activated complex in the gas-phase protolytic reaction between RuClF4 and HCl that yields RuCl2F3 and HF, quartet path
functional: ωB97X-D3(BJ)
Ru-F distance (breaking bond): 1.99 Å
Ru-F Mayer bond order (breaking bond): 0.54
H-Cl distance (breaking bond): 1.46 Å
H-Cl Mayer bond order (breaking bond): 0.61
Ru-Cl distance (forming bond): 2.46 Å
Ru-Cl Mayer bond order (forming bond): 0.62